Computed values

When two-step thermal ALD of Rh on the Rh(111) substrate (A: Rh(Me-amd)(CO)2, B: N2O) (doses: 10 Pa for 2 s then 100 Pa for 10 s, with 5 s purges, Me-amd: N,N'-dimethylacetamidinate) is calculated with a mean-field microkinetic model on r2SCAN+rVV10//rev-vdW-DF2 (worse than guessing on published processes) (remark: this model missed its lab check; the model has no sink for the precursor's carbon, so any that stays limits growth; the slab's lower magnetic state isn't used; no growth of Rh, with solid C favoured; that may be false, as this functional puts deposition too far uphill), the net number of Rh atoms deposited per unit area per cycle at 100 °C is 0.00 atoms/nm² and the net number of Rh atoms deposited per unit area per cycle at 200 °C is 0.00 atoms/nm².

When thermal ALD of RhSi on Si-terminated MnP-type RhSi(011) (axes b < a < c) from Rh(Me-amd)(CO)2, then SiH3N(CH3)2 (doses: 10 Pa for 2 s then 100 Pa for 10 s, with 5 s purges, Me-amd: N,N'-dimethylacetamidinate) is calculated with a mean-field microkinetic model on r2SCAN+rVV10//rev-vdW-DF2 (worse than guessing on published processes) (remark: this model missed its lab check; growth from the precursor alone may be false; the precursor already loosens a ligand as it lands; the model has no sink for the precursor's carbon, so any that stays limits growth; unlimited, CVD-like growth from an endless supply of gas, with solid Si3N4 favoured), the net number of Rh atoms deposited per unit area per cycle at 200 °C is 0.57 atoms/nm² and the net number of Si atoms deposited per unit area per cycle at 200 °C is 0.76 atoms/nm².